{"compound": "orthorhombic perovskite BaTiO3", "system": "+1.8% shear strain between [001] and [010]", "method": "HSE06", "electron effective mass [m₀]": 0.79, "expt.": "unstrained BaTiO3 (P4mm): electron mass = 6.5 m_e"}
{"compound": "Al3Cu3SeS5", "space_group": "P31m", "method": "HSE06", "electron effective mass [m₀]": 0.32}
{"compound": "CsK2TlCl4", "space_group": "P2/m", "method": "LDA", "electron effective mass [m₀]": 0.64}
{"compound": "PbAs2O6", "space_group": "P-31m", "method": "PBEsol", "electron effective mass [m₀]": 0.35}
{"compound": "C18H12Br4", "space_group": "P-1", "system": "+2.4% biaxial strain in the (001) plane", "method": "rVV10", "remark": "doubtful", "electron effective mass [m₀]": 0.78}
{"compound": "CsGeN", "space_group": "P4/nmm", "method": "r2SCAN", "remark": "doubtful: the cells may differ in a second way, such as a distortion that only some of them made, so their differences needn't come from the stated change", "electron effective mass [m₀]": 1.55}
{"compound": "Mg2HgZn2Te5", "space_group": "R3m", "method": "LDA", "electron effective mass [m₀]": 0.07}
{"compound": "C6H18Cl4P2Si", "space_group": "P21/c", "system": "at 0.5 GPa", "method": "r2SCAN+rVV10", "remark": "doubtful", "electron effective mass [m₀]": 2.38}
{"compound": "HfTiS3Se", "space_group": "Cm", "method": "r2SCAN+rVV10", "remark": "doubtful", "electron effective mass [m₀]": 0.53}
{"compound": "TiNiCl6", "space_group": "P-31m", "method": "vdW-DF-cx", "electron effective mass [m₀]": 2.75}
{"compound": "ZrSi5C6", "space_group": "P-4m2", "method": "GFN1-xTB (tight binding)", "remark": "doubtful", "electron effective mass [m₀]": 1.09}
{"compound": "GaNbO4", "space_group": "C2/m", "system": "-0.75% uniaxial strain along [100]", "method": "PBEsol", "electron effective mass [m₀]": 1.67}